With HSE, we obtain for CoCuAs in F-43m a computed band gap of 0.0 eV. With GW (G0W0@r2SCAN), we obtain for Mo<sub>3</sub>Se<sub>4</sub>Te<sub>2</sub> in P3m1 a computed band gap of 1.1 eV. With r²SCAN, we obtain for Na3AuTe2 in I4132 (+1.2% uniaxial strain along [111]) a computed band gap of 2.6 eV. With PBEsol+DMFT, we obtain for MnO in Cm (at 4 GPa) a computed band gap of 2.2 eV. In experiments on MnO (manganosite, Fm-3m) at ambient pressure, the band gap is 3.6 eV.